Simulation summary

TS2 for Si–Ge cleavage in SiF3-Ge(SiH3)3 (SiGe cluster model) by F⁻ in water, 3 further explicit waters, etchant at 1 mol/L, associative path; at this point: Si-O forms / B3LYP-D4/C-PCM / Si–Ge(leaving group) distance: 2.415 Å / unsigned wavenumber of the imaginary mode: 57 cm^-1 / Si···O distance for the bond being formed: 2.748 Å / ∠(forming bond, bond to LG): 80 degrees